Calculations on an isolated neutral Ar–As atom pair (lowest-energy electronic solution found, head-on encounter, energy as E_CM) with scalar-relativistic CCSD(T) (remark: not checked against measurements) yield a distance of closest approach at 1000 eV of 0.524 Å.
Calculations on an isolated neutral Cl–Bi atom pair (lowest-energy electronic solution found, head-on encounter, energy as E_CM) with scalar-relativistic CCSD(T) (remark: not checked against measurements) yield a distance of closest approach at 300 eV of 0.877 Å, a distance of closest approach at 1000 eV of 0.629 Å and a distance of closest approach at 3000 eV of 0.4378 Å.
With scalar-relativistic r²SCAN, we obtain for an isolated neutral Ar–Te atom pair (lowest-energy electronic solution found, head-on encounter, energy as E_CM) (remark: not checked against measurements) a distance of closest approach at 1000 eV of 0.598 Å and a distance of closest approach at 3000 eV of 0.403 Å.
Calculations on an isolated neutral Li–Ge atom pair (lowest-energy electronic solution found, head-on encounter, energy as E_CM) with scalar-relativistic PBE0 (remark: not checked against measurements) yield a distance of closest approach at 1 eV of 1.648 Å, a distance of closest approach at 3 eV of 1.502 Å, a distance of closest approach at 10 eV of 1.200 Å, a distance of closest approach at 30 eV of 0.910 Å, a distance of closest approach at 100 eV of 0.654 Å and a distance of closest approach at 300 eV of 0.450 Å.
With scalar-relativistic CCSD(T), we obtain for an isolated pair of neutral Li and Ba atoms (lowest electronic state found, head-on collision, by centre-of-mass energy) (remark: not checked against measurements) a distance of closest approach at 1 eV of 2.461 Å, a distance of closest approach at 3 eV of 1.945 Å, a distance of closest approach at 10 eV of 1.481 Å, a distance of closest approach at 30 eV of 1.143 Å, a distance of closest approach at 100 eV of 0.801 Å and a distance of closest approach at 1000 eV of 0.3457 Å.
Calculations on an isolated neutral Pd–Xe atom pair (lowest-energy electronic solution found, head-on encounter, energy as E_CM) with scalar-relativistic ωB97M-V (remark: not checked against measurements) yield a distance of closest approach at 1000 eV of 0.725 Å and a distance of closest approach at 3000 eV of 0.523 Å.
Calculations on an isolated neutral Zr–Os atom pair (lowest-energy electronic solution found, head-on encounter, energy as E_CM) with scalar-relativistic MP2 (remark: not checked against measurements; lacks spin-orbit coupling, which matters here; less sure, as one determinant describes the pair poorly) yield a distance of closest approach at 30 eV of 1.357 Å.
Calculations on an isolated neutral Mn–Ru atom pair (lowest-energy electronic solution found, head-on encounter, energy as E_CM) with scalar-relativistic ωB97M-V (remark: not checked against measurements) yield a distance of closest approach at 1 eV of 1.794 Å, a distance of closest approach at 3 eV of 1.619 Å, a distance of closest approach at 10 eV of 1.411 Å, a distance of closest approach at 30 eV of 1.225 Å, a distance of closest approach at 100 eV of 1.003 Å and a distance of closest approach at 300 eV of 0.799 Å.
Calculations on an isolated neutral Ti–Tl atom pair (lowest-energy electronic solution found, head-on encounter, energy as E_CM) with scalar-relativistic r²SCAN (remark: not checked against measurements) yield a distance of closest approach at 300 eV of 0.885 Å, a distance of closest approach at 1000 eV of 0.649 Å and a distance of closest approach at 3000 eV of 0.4616 Å.
Calculations on an isolated neutral O–Ne atom pair (lowest-energy electronic solution found, head-on encounter, energy as E_CM) with scalar-relativistic MP2 (remark: not checked against measurements) yield a distance of closest approach at 1000 eV of 0.2803 Å and a distance of closest approach at 3000 eV of 0.1554 Å.
Calculations on an isolated pair of neutral In and Ir atoms (lowest electronic state found, head-on collision, by centre-of-mass energy) with scalar-relativistic PBE0 (remark: not checked against measurements) yield a distance of closest approach at 300 eV of 0.994 Å, a distance of closest approach at 1000 eV of 0.748 Å and a distance of closest approach at 3000 eV of 0.551 Å.
With scalar-relativistic LDA, we obtain for an isolated pair of neutral N and Ta atoms (lowest electronic state found, head-on collision, by centre-of-mass energy) (remark: not checked against measurements; lacks spin-orbit coupling, which matters here) a distance of closest approach at 1 eV of 1.270 Å, a distance of closest approach at 3 eV of 1.242 Å, a distance of closest approach at 10 eV of 1.165 Å, a distance of closest approach at 30 eV of 1.035 Å and a distance of closest approach at 100 eV of 0.844 Å.
Calculations on an isolated neutral F–Ga atom pair (lowest-energy electronic solution found, head-on encounter, energy as E_CM) with scalar-relativistic r²SCAN (remark: not checked against measurements) yield a distance of closest approach at 1 eV of 1.294 Å, a distance of closest approach at 3 eV of 1.256 Å, a distance of closest approach at 10 eV of 1.164 Å, a distance of closest approach at 30 eV of 1.024 Å, a distance of closest approach at 100 eV of 0.820 Å and a distance of closest approach at 300 eV of 0.604 Å.
With scalar-relativistic PBE0, we obtain for an isolated neutral Ba–W atom pair (lowest-energy electronic solution found, head-on encounter, energy as E_CM) (remark: not checked against measurements; lacks spin-orbit coupling, which matters here) a distance of closest approach at 1 eV of 2.133 Å, a distance of closest approach at 3 eV of 1.982 Å, a distance of closest approach at 10 eV of 1.772 Å, a distance of closest approach at 30 eV of 1.547 Å and a distance of closest approach at 100 eV of 1.268 Å.
With scalar-relativistic ωB97M-V, we obtain for an isolated neutral Cr–Ag atom pair (lowest-energy electronic solution found, head-on encounter, energy as E_CM) (remark: not checked against measurements) a distance of closest approach at 1 eV of 1.964 Å, a distance of closest approach at 3 eV of 1.831 Å, a distance of closest approach at 10 eV of 1.599 Å, a distance of closest approach at 30 eV of 1.345 Å, a distance of closest approach at 100 eV of 1.055 Å and a distance of closest approach at 300 eV of 0.819 Å.
With scalar-relativistic MP2, we obtain for an isolated neutral V–Rh atom pair (lowest-energy electronic solution found, head-on encounter, energy as E_CM) (remark: not checked against measurements; less sure, as one determinant describes the pair poorly; far from CCSD(T), as second order isn't enough) a distance of closest approach at 1 eV of 1.464 Å, a distance of closest approach at 3 eV of 1.430 Å and a distance of closest approach at 10 eV of 1.343 Å.
Calculations on an isolated neutral He–Ar atom pair (lowest-energy electronic solution found, head-on encounter, energy as E_CM) with scalar-relativistic CCSD(T) (remark: the same calculation in r2SCAN missed its lab check on noble gases' repulsion below 80 eV) yield a distance of closest approach at 1 eV of 1.872 Å, a distance of closest approach at 3 eV of 1.576 Å, a distance of closest approach at 10 eV of 1.226 Å, a distance of closest approach at 30 eV of 0.862 Å, a distance of closest approach at 100 eV of 0.548 Å and a distance of closest approach at 300 eV of 0.359 Å.
With scalar-relativistic CCSD(T), we obtain for an isolated pair of neutral Sr and Cs atoms (lowest electronic state found, head-on collision, by centre-of-mass energy) (remark: not checked against measurements) a distance of closest approach at 1 eV of 3.272 Å, a distance of closest approach at 3 eV of 2.611 Å, a distance of closest approach at 10 eV of 2.086 Å, a distance of closest approach at 30 eV of 1.690 Å, a distance of closest approach at 100 eV of 1.303 Å and a distance of closest approach at 300 eV of 0.981 Å.
With scalar-relativistic Hartree-Fock, we obtain for an isolated neutral Cl–Y atom pair (lowest-energy electronic solution found, head-on encounter, energy as E_CM) (remark: not checked against measurements) a distance of closest approach at 1000 eV of 0.539 Å and a distance of closest approach at 3000 eV of 0.366 Å.
Calculations on an isolated neutral V–Ga atom pair (lowest-energy electronic solution found, head-on encounter, energy as E_CM) with scalar-relativistic PBE0 (remark: not checked against measurements) yield a distance of closest approach at 1000 eV of 0.527 Å and a distance of closest approach at 3000 eV of 0.3695 Å.
Calculations on an isolated neutral Ti–In atom pair (lowest-energy electronic solution found, head-on encounter, energy as E_CM) with scalar-relativistic ωB97M-V (remark: not checked against measurements) yield a distance of closest approach at 1000 eV of 0.605 Å and a distance of closest approach at 3000 eV of 0.4178 Å.
Calculations on an isolated neutral Kr–Sb atom pair (lowest-energy electronic solution found, head-on encounter, energy as E_CM) with scalar-relativistic PBE0 (remark: not checked against measurements) yield a distance of closest approach at 1000 eV of 0.685 Å and a distance of closest approach at 3000 eV of 0.4807 Å.
Calculations on an isolated neutral P–Pd atom pair (lowest-energy electronic solution found, head-on encounter, energy as E_CM) with scalar-relativistic Hartree-Fock (remark: not checked against measurements) yield a distance of closest approach at 1 eV of 1.828 Å, a distance of closest approach at 3 eV of 1.693 Å, a distance of closest approach at 10 eV of 1.474 Å, a distance of closest approach at 30 eV of 1.249 Å, a distance of closest approach at 100 eV of 1.003 Å and a distance of closest approach at 300 eV of 0.785 Å.
Calculations on an isolated neutral Kr–Xe atom pair (lowest-energy electronic solution found, head-on encounter, energy as E_CM) with scalar-relativistic PBE0 (remark: the same calculation in r2SCAN missed its lab check on noble gases' repulsion below 80 eV) yield a distance of closest approach at 1000 eV of 0.696 Å and a distance of closest approach at 3000 eV of 0.4875 Å.